DFT results

RPBE//rev-vdW-DF2 gives Ta(NH2)Cl4(ads) on nitrogen-terminated ε-TaN(10-11) (remark: the same calculation in rev-vdW-DF2 missed its lab check; a bond is so stretched that an adsorbate may be little more than its pieces; some starts fell apart, so it may be short-lived) a formation energy w.r.t. Ta(s) + HCl(g) + NH3(g) + H2(g) of -5.90 eV.
r²SCAN predicts that an O atom (bonded to 4 In; 2.96 Å from the defect) at an O vacancy (charge 0; the missing O was bonded to 3 In; nearest metals In at 1.7 Å, In at 2.1 Å, In at 2.3 Å, In at 3.3 Å and In at 4.0 Å) in amorphous In2O3 (remark: such values missed their lab check; a learned potential made the glass; the structure isn't a minimum in HSE06; it may ionize in a larger cell) has a ¹⁷O quadrupolar coupling constant C_Q of 1.00 MHz and a quadrupolar asymmetry of 0.17.
PBEsol predicts that the asymmetric 43.1° grain boundary (3 -15 5)/(13 -9 3) (Σ37) in bcc Mo (remark: not checked against measurements) has an interfacial energy of the grain boundary of 2.28 J m⁻².
r²SCAN gives a Zn atom (bonded to 3 O at 1.82 to 2.06 Å) in amorphous InGaZnO4 of low density (5.53 g/cm³) (defect-free, quenched sample 2) (remark: such values missed their lab check; a learned potential made the glass) a ⁶⁷Zn quadrupole coupling constant (C_Q) of -50.0 MHz and a quadrupolar asymmetry of 0.88.